Calculated properties

the aqueous equilibrium [Cu(C3H2O4)(H2O)3] ⇌ [Cu(C3H2O4)(OH)(H2O)2]⁻ + H⁺, ligand, in any protonation state: malonate | ωB97M-V/C-PCM//B3LYP-D4 with no outer waters and a literature proton hydration energy (remark: the same calculation in ωB97M-V/SMD missed its lab check) | pKa value at 25 °C 7.3
aqueous equilibrium [Ni(C4H5O6)(H2O)4]⁺ + H2O ⇌ [Ni(C4H4O6)(H2O)5] + H⁺, ligand, in any protonation state: L-tartrate | ωB97M-V/SMD//B3LYP-D4 with no outer waters and a literature proton hydration energy (remark: this method missed its lab check; the method's mean absolute error on like measurements is 4.1 log units) | pKa value at 25 °C 0.5 | standard Gibbs free energy change for the reaction at 25 °C 2.7 kJ mol⁻¹
aqueous H⁺ dissociation ([MnCl$_2$(H$_2$O)$_4$] = [MnCl$_2$(OH)(H$_2$O)]⁻ + 2 H$_2$O + H⁺) | LC-ωPBE-D3(BJ)/SMD//B3LYP-D4 with no outer waters and a literature proton hydration energy (remark: the same calculation in ωB97M-V/SMD missed its lab check; the method's mean absolute error on like measurements is 4.1 log units) | pKa value at 25 °C 10.0
[In(OH)(H$_2$O)$_5$]2+ = [In(OH)$_2$(H$_2$O)$_4$]+ + H+ (aqueous) | r²SCAN-D4/SMD//B3LYP-D4 with 12 explicit outer waters (remark: the same calculation in ωB97M-V/SMD missed its lab check; the method's mean absolute error on like measurements is 2.6 log units) | pKa value at 25 °C 1.0
the aqueous equilibrium [Ni(H2O)6]³⁺ ⇌ [Ni(OH)(H2O)5]²⁺ + H⁺ | ωB97M-V/C-PCM//B3LYP-D4 with no outer waters and a literature proton hydration energy (remark: the same calculation in ωB97M-V/SMD missed its lab check; a ligand is largely a radical, so the oxidation state is only formal) | pKa value at 25 °C -30.8
acid dissociation [CdCl$_2$(H$_2$O)$_4$] ⇌ [CdCl$_2$(OH)(H$_2$O)$_2$]⁻ + H$_2$O + H⁺ in aqueous solution | r²SCAN-D4/SMD//B3LYP-D4 with no outer waters and a literature proton hydration energy (remark: the same calculation in ωB97M-V/SMD missed its lab check; the method's mean absolute error on like measurements is 4.0 log units) | pKa value at 25 °C 11.4
[Fe(NH$_3$)$_3$(H$_2$O)$_3$]2+ = [Fe(NH$_3$)$_3$(OH)(H$_2$O)$_2$]+ + H+ (aqueous) | PBE0-D3(BJ)/SMD//B3LYP-D4 with 12 explicit outer waters (remark: the same calculation in ωB97M-V/SMD missed its lab check; the method's mean absolute error on like measurements is 2.2 log units) | pKa value at 25 °C 6.8
[TiO(C$_2$H$_5$NO$_2$)(H$_2$O)$_4$]2+ = [Ti(C$_2$H$_5$NO$_2$)(OH)$_3$(H$_2$O)$_2$]+ + H+ (aqueous), ligand, in any protonation state: glycinate | ωB97M-V/SMD//B3LYP-D4 with 12 explicit outer waters plus a DLPNO-CCSD(T) correction found without them (remark: the same calculation in ωB97M-V/SMD missed its lab check; the method's mean absolute error on like measurements is 1.9 log units) | pKa value at 25 °C 11.7
reaction [GeCl$_4$(OH)(H$_2$O)]⁻(aq) ⇌ [GeCl$_4$(OH)$_2$]²⁻(aq) + H⁺(aq) | r²SCAN-D4/SMD//B3LYP-D4 with 12 explicit outer waters (remark: the same calculation in ωB97M-V/SMD missed its lab check; the method's mean absolute error on like measurements is 2.6 log units; a species often fell apart among outer waters) | pKa value at 25 °C 2.5
reaction [MnO$_3$(OH)]⁻(aq) ⇌ [MnO$_4$]²⁻(aq) + H⁺(aq) | r²SCAN-D4/SMD//B3LYP-D4 with no outer waters and a literature proton hydration energy (remark: the same calculation in ωB97M-V/SMD missed its lab check; the method's mean absolute error on like measurements is 4.0 log units) | pKa value at 25 °C 11.5
acid dissociation [Si(C$_3$H$_2$O$_4$)(C$_3$H$_3$O$_4$)(OH)(H$_2$O)$_2$] ⇌ [Si(C$_3$H$_2$O$_4$)$_2$(OH)(H$_2$O)]⁻ + H$_2$O + H⁺ in aqueous solution, ligand, in any protonation state: malonate | PBE0-D3(BJ)/SMD//B3LYP-D4 with 12 explicit outer waters (remark: the same calculation in ωB97M-V/SMD missed its lab check; the method's mean absolute error on like measurements is 2.2 log units) | pKa value at 25 °C -4.7
acid dissociation C$_3$H$_8$NO$_2$S⁺ ⇌ C$_3$H$_7$NO$_2$S + H⁺ in water, ligand, in any protonation state: L-cysteinate | ωB97M-V/SMD//B3LYP-D4 with no outer waters and a literature proton hydration energy (remark: this method missed its lab check; the method's mean absolute error on like measurements is 3.0 log units) | pKa value at 25 °C -0.3 | standard Gibbs free energy change for the reaction at 25 °C -1.8 kJ mol⁻¹
the aqueous equilibrium [Ru(NH3)(H2O)5]³⁺ ⇌ [Ru(NH3)(OH)(H2O)4]²⁺ + H⁺ | ωB97M-V/SMD//B3LYP-D4 with 12 explicit outer waters (remark: this method missed its lab check; the method's mean absolute error on like measurements is 1.6 log units) | pKa value at 25 °C 2.8 | standard Gibbs free energy change for the reaction at 25 °C 16.1 kJ mol⁻¹
aqueous equilibrium [RuF5(H2O)]²⁻ ⇌ [RuF5(OH)]³⁻ + H⁺ | r²SCAN-D4/SMD//B3LYP-D4 with no outer waters and a literature proton hydration energy (remark: the same calculation in ωB97M-V/SMD missed its lab check; the method's mean absolute error on like measurements is 4.0 log units) | pKa value at 25 °C 14.8
the aqueous equilibrium C5H8NO4⁻ ⇌ C5H7NO4²⁻ + H⁺, ligand, in any protonation state: L-glutamate | LC-ωPBE-D3(BJ)/SMD//B3LYP-D4 with no outer waters and a literature proton hydration energy (remark: the same calculation in ωB97M-V/SMD missed its lab check; the method's mean absolute error on like measurements is 3.8 log units) | pKa value at 25 °C 16.4
aqueous equilibrium [Ir(OH)5(H2O)]²⁻ ⇌ [Ir(OH)6]³⁻ + H⁺ | r²SCAN-D4/SMD//B3LYP-D4 with no outer waters and a literature proton hydration energy (remark: the same calculation in ωB97M-V/SMD missed its lab check; the method's mean absolute error on like measurements is 4.0 log units) | pKa value at 25 °C 17.3